crystal	symmetry	functional	result
Ca4MgSi2N6	C2/m	DFT-r2SCAN	optical permittivity ε_opt 4.69; lowest Γ-point optical vibrational wavenumber 91 1/cm; ω_max(Γ) with LO–TO splitting 958 1/cm; mean polar phonon frequency 120 1/cm
K2TeSe2	Immm, #71	DFT-r2SCAN	optical permittivity ε_opt 7.26; lowest Γ-point optical vibrational wavenumber -25 1/cm; ω_max(Γ) with LO–TO splitting 187 1/cm